* orthorhombic SrLaSi₂ (Cmcm): PBEsol volume 26.0 Å³/atom
* rhombohedral GeSc₂Se₄ (R3m): HSE06 calculated smallest direct gap 1.366 eV
* rhombohedral BaSiF₆ (R3̄): r2SCAN+D3(BJ)-ATM (remark: without LO-TO splitting) top optical phonon 749 cm-1
* hexagonal ScLiO₂ (P6₃/mmc): PBEsol+U mean electron mass 0.57 m_e
* monoclinic YSbV₂O₈ (P2): LDA energy of formation -2.59 eV/atom
* tetragonal InAl₂P₂As (I4̄m2): LDA lowest optical phonon at the zone centre (negative if imaginary) 79.33 cm⁻¹
* tetragonal LaTeSe₂O (P4/nmm): PBEsol+SOC calculated band gap 0.00 eV
* Al4NP2Sb (P-4m2): HSE03 calculated band gap 0.63 eV
* rhombohedral Hf₂Ti₂Ru (R3̄m): HSE06 energy of formation -0.45 eV/atom
* orthorhombic Cd₄ZnS₃Se₂ (Imm2): r2SCAN volume 25.3 Å³/atom
* orthorhombic Ga₃AlN₃Sb (Amm2): MACE-MPA-0 (machine-learned potential) bulk modulus 83 GPa
* monoclinic ordered K₂S₀.₅Se₀.₅ (C2/m): r2SCAN+rVV10 bulk modulus 23 GPa
* tetragonal LaCu₂GeSi (I4mm): PBEsol (remark: without LO-TO splitting) top optical phonon 324 cm-1
* rhombohedral K₃RbBeAs₂ (R3m): r2SCAN (remark: without LO-TO splitting) top optical phonon 786 cm-1
* tetragonal Hf₄IrAu (P4/mmm), uniaxial [001] strain of +3%, laterally clamped: HSE06 lowest optical phonon at the zone centre (negative if imaginary) 60.22 cm⁻¹
* cubic MoRu (Pm3̄m): r2SCAN volume 15.0 Å³/atom
* trigonal Pd₂Sn₃ (P3̄m1): HSE06 density of states within about 0.2 eV of the Fermi level 0.372 states/eV per atom
* hexagonal BaAu₂ (P6/mmm): PBEsol (remark: without LO-TO splitting) top optical phonon 115 cm-1
* Mg2GaBiO6 (R3): AM05 mean electronic relative permittivity 5.035, long-wavelength refractive index (mean over directions) 2.244
* tetragonal Ta₂CoRu₅ (I4/mmm), external pressure of 1.5 GPa: HSE06 (remark: without LO-TO splitting) top optical phonon 255 cm-1
* orthorhombic Ba₄SeS₂Te (Pmmm): LDA (remark: doubtful: it includes the strain energy of another functional's geometry) energy of formation -2.01 eV/atom
* rhombohedral Cd₃Be₄S₆Se (R3m): PBEsol elastic Debye temperature 349.9 K
* rhombohedral HfTiSnS₆ (R3): rVV10 volume 22.2 Å³/atom
* Sc4ZrRh (P4/mmm): PBEsol elastic constant C33 88.60 GPa, elastic constant C44 46.10 GPa, Drude plasma energy (mean over directions) 2.931 eV, Drude plasma energy (in the basal plane) 3.133 eV, Drude plasma energy (along c) 2.478 eV, resistivity times mean free path, ρλ (mean over directions) 16.18 10⁻¹⁶ Ω m²